{"formula": "Zn₂Sc₂O₅", "sg": "R3m", "case": "(112̄0)-oriented surface", "xc": "DFT (r2SCAN)", "ionization energy [eV]": 5.37}
{"formula": "K2SnSe3", "sg": "P-1", "case": "(101) surface", "xc": "DFT (r2SCAN)", "ionization energy [eV]": 5.15}
{"formula": "Ba₃Te₄O₁₁", "sg": "P1̄", "case": "(011̄)-oriented surface", "xc": "DFT (r2SCAN)", "ionization energy [eV]": 5.98}
{"formula": "SiNCl", "sg": "Pca21", "case": "(010) surface", "xc": "DFT (r2SCAN)", "ionization energy [eV]": 7.72}
{"formula": "wurtzite-stannite Ag₂HgGeS₄", "case": "(010)-oriented surface", "xc": "DFT (r2SCAN)", "ionization energy [eV]": 5.61}
{"formula": "ZnInGaO4", "sg": "Cmcm", "case": "(110) surface", "xc": "DFT (r2SCAN)", "ionization energy [eV]": 6.62}
{"formula": "BaCaTe2", "sg": "R-3m", "case": "(10-14) surface", "xc": "r²SCAN+rVV10", "ionization energy [eV]": 4.60}
{"formula": "wurtzite-derived Zn₂SbN₃", "sg": "Cmc2₁", "case": "(100)-oriented surface", "xc": "r²SCAN+rVV10", "ionization energy [eV]": 5.82}
{"formula": "BaGa2O4", "sg": "Pmmn", "case": "(010) surface", "xc": "DFT (r2SCAN)", "ionization energy [eV]": 1.95}
{"formula": "TmAuW2O8", "sg": "P2/c", "case": "(010) surface", "xc": "DFT (r2SCAN)", "remark": "4f levels left out", "ionization energy [eV]": 5.83}
{"formula": "TiSn2O4", "sg": "P42/mbc", "case": "(110) surface", "xc": "DFT (r2SCAN)", "ionization energy [eV]": 4.95}
{"formula": "hatchite (TlAgPbAs₂S₅)", "case": "(111)-oriented surface", "xc": "DFT (r2SCAN)", "ionization energy [eV]": 5.34}
{"formula": "Zn₂V₂O₇", "sg": "Fd3̄m", "case": "(211)-oriented surface", "xc": "DFT (r2SCAN)", "ionization energy [eV]": 7.69}
{"formula": "ZnGaPS", "sg": "R3m", "case": "(11-20) surface", "xc": "DFT (r2SCAN)", "ionization energy [eV]": 5.86}
{"formula": "MgSnN₂", "sg": "R3̄m", "case": "(101̄4)-oriented surface", "xc": "r²SCAN+rVV10", "ionization energy [eV]": 4.70}
{"formula": "AgIn₅Se₈", "sg": "P4̄2m", "case": "(001)-oriented surface", "xc": "r²SCAN+rVV10", "ionization energy [eV]": 5.69}
{"formula": "K₆MnTe₄", "sg": "P6₃mc", "case": "(101̄0)-oriented surface", "xc": "r²SCAN+rVV10", "ionization energy [eV]": 3.06}
{"formula": "Mg₂Cd₂TeSe₃", "sg": "C2", "case": "(101)-oriented surface", "xc": "r²SCAN+rVV10", "ionization energy [eV]": 6.13}
{"formula": "RbSnTe₃", "sg": "P1̄", "case": "(010)-oriented surface", "xc": "r²SCAN+rVV10", "ionization energy [eV]": 4.60}
{"formula": "weberite-type Sm₃TaO₇", "sg": "C222₁", "case": "(011)-oriented surface", "xc": "DFT (r2SCAN)", "remark": "4f levels left out", "ionization energy [eV]": 6.17}
{"formula": "Li₂PdBr₄", "sg": "C2/m", "case": "(201̄)-oriented surface", "xc": "r²SCAN+rVV10", "ionization energy [eV]": 6.20}
{"formula": "Cs₂NaGdI₆", "sg": "Fm3̄m", "case": "(110)-oriented surface", "xc": "DFT (r2SCAN)", "ionization energy [eV]": 6.11}
{"formula": "In4SiO8", "sg": "C2/m", "case": "(111) surface", "xc": "DFT (r2SCAN)", "ionization energy [eV]": 6.62}
{"formula": "triclinic BiNiO₃", "case": "(112)-oriented surface", "xc": "r²SCAN+U+rVV10", "ionization energy [eV]": 6.29}